{"compound": "Ta2O5", "space_group": "Cmmm", "method": "DFT (PBEsol)", "computed largest eigenvalue gap in the neighborhood of the Fermi level [eV]": 2.164, "computed energy gap between occupied and unoccupied states [eV]": 2.164, "measured": "Ta2O5 (phase not stated): band gap = 4.2 eV (300 K)"}
{"compound": "Li4LaSb3O8", "space_group": "I4mm", "method": "mBJ", "computed energy gap [eV]": 0.92}